Calculated properties

Task: estimate the HSE06 on r2SCAN geometries result for a Ga atom (bonded to 5 O; 2.85 Å from the defect) at an O vacancy holding two H (charge +2; as one H on metal and a hydroxyl; the missing O was bonded to 2 Ga and 2 Zn; nearest metals Ga at 1.8 Å, Ga at 1.9 Å, Zn at 2.6 Å, Zn at 3.4 Å and Zn at 3.6 Å) in InGaZnO4 (amorphous, low density, 5.24 g/cm³) (remark: such values missed their lab check; a learned potential made the glass; includes a lasting rearrangement of the glass; the sign means little, as η is near 1).
Answer: quadrupole coupling C_Q of ⁷¹Ga 22.0 MHz